Calculated properties

Ti6Ni7 [R-3m] by DFT-LDA (remark: doubtful: it includes the strain energy of another functional's geometry) -> energy of formation -0.40 eV per atom
inverse perovskite Ca<sub>3</sub>SnO by HSE12 -> theoretical widest gap near the Fermi level 0.551 eV, theoretical gap between filled and empty levels 0.551 eV
monoclinic Rb<sub>2</sub>AgCl<sub>7</sub> [C2/m], (0 1 0) face, film 10.3 angstroms in thickness by DFT (PBEsol) -> electron affinity 6.04 eV
NaIn2I3 [Immm] by r2SCAN meta-GGA -> volume 39.7 Å³ per atom
In9Ga3SbSe11 [Cm], close pair by rVV10 (remark: doubtful: the reference from which the result counts may be unsound) -> interaction energy of the pair (negative for attraction) -0.104 eV
ZnBi<sub>2</sub>F<sub>12</sub>, oxygen replacing fluorine (site 2 of 6) in a sheet, O doping level: 8.33% by DFT (PBEsol) (remark: doubtful) -> electron affinity 8.96 eV
tetragonal TiCu<sub>6</sub>GeSe<sub>8</sub> [I-4m2], tellurium replacing selenium (next to 3 Cu and 1 Ti), 1 in every 16 substituted by r2SCAN meta-GGA -> substitution energy 0.65 eV
CaMgAuIn, (110) film, about 12 Å thick (on the ordered crystal's own axes), with Al for the outermost In by r2SCAN meta-GGA -> work function 3.89 eV
tetragonal LaYAgZn [P4mm], (1 1 0) face, film 7.7 angstroms in thickness by DFT (PBEsol) -> theoretical band gap 0.00 eV
monoclinic MgCu<sub>2</sub>SiS<sub>3</sub>Se [Cm], oxygen replacing sulfur (site 1 of 2), 1 in every 15 substituted by r2SCAN+D4 (remark: doubtful: it includes the strain energy of another functional's geometry) -> substitution energy -1.68 eV
monoclinic SrSb<sub>2</sub> [P2<sub>1</sub>/m], (1 1 0) face, film 6.4 angstroms in thickness by DFT (PBEsol) -> surface energy 0.55 J/m²
tetragonal MgZn<sub>2</sub>Al<sub>2</sub> [I4/mmm] by TM -> density of states within about 0.2 eV of the Fermi level 0.283 states/eV per atom
tetragonal LaMn<sub>2</sub>Al<sub>2</sub>C [P4/mmm], neutral vacant manganese site, periodic cell with 24 atoms by DFT (PBEsol) (remark: doubtful: the cell isn't fully relaxed) -> density of states within about 0.4 eV of the Fermi level 0.647 states/eV per atom, spin polarisation near the Fermi level -24.92 %, net spin moment of the cell 6.433 μB, largest spin moment on one atom 1.748 μB
LaAt3 [Cmcm], sheet, 1 layer by GAM (remark: doubtful: it includes the strain energy of another functional's geometry) -> energy of formation -1.40 eV per atom
orthorhombic Zr<sub>3</sub>AuC [Cmcm], neutral gold-on-zirconium antisite (14-fold site), 30-atom cell, chemical potentials of the pure elements by r2SCAN+SOC (remark: doubtful: it includes the strain energy of another functional's geometry) -> defect formation energy 2.36 eV
Ti2VMo5 [I4/mmm], neutral V vacancy, 32-atom cell by HSE06 hybrid DFT -> density of states within about 0.4 eV of the Fermi level 0.790 states/eV per atom
monoclinic Zr<sub>2</sub>Pt<sub>2</sub>Te<sub>3</sub>Se<sub>5</sub> [Pm] by rev-vdW-DF2 -> energy of formation -0.79 eV per atom
tetragonal gallium tantalate (GaTaO<sub>4</sub>) [I4<sub>1</sub>md], niobium replacing tantalum, 1 in every 8 substituted by r2SCAN meta-GGA -> lattice constant a 6.560 Å, lattice constant c 6.051 Å, mean distance from the doped site to its 6 nearest neighbours 1.991 Å, change in volume per atom 0.027 %
rhombohedral Mg<sub>4</sub>AuZn<sub>3</sub> [R-3m] by HSE03 -> theoretical band gap 0.00 eV
orthorhombic ZrTi<sub>2</sub>WN<sub>2</sub> [Amm2], (0 1 0) face, film 3.5 angstroms in thickness by PBEsol+DMFT -> largest lasting moment of a d shell in the paramagnet 0.125 μB, largest instantaneous moment of a d shell 1.534 μB, mass enhancement of the quasiparticles 1.098
monoclinic Sb<sub>3</sub>AsSe<sub>6</sub> [P2<sub>1</sub>/m] by rVV10 -> lowest optical phonon at the zone centre (negative if imaginary) 15.07 cm⁻¹
hexagonal LaFe<sub>3</sub>Ge<sub>2</sub> [P6<sub>3</sub>/mmc], gallium replacing germanium, 1 in every 12 substituted by DFT (PBEsol) -> lattice constant a 3.999 Å, lattice constant c 13.99 Å, mean distance from the doped site to its 4 nearest neighbours 2.417 Å, change in volume per atom 0.306 %
monoclinic In<sub>7</sub>As<sub>3</sub>Sb<sub>4</sub> [C2/m], silicon replacing indium (next to 1 As and 5 Sb), 1 in every 21 substituted by DFT (PBEsol) -> density of states within about 0.4 eV of the Fermi level 0.486 states/eV per atom
monoclinic Y<sub>5</sub>Ir<sub>2</sub>O<sub>12</sub> [C2/m] by optPBE-vdW -> density of states within about 0.4 eV of the Fermi level 0.400 states/eV per atom, spin polarisation near the Fermi level -4.02 %, largest spin moment on one atom 0.181 μB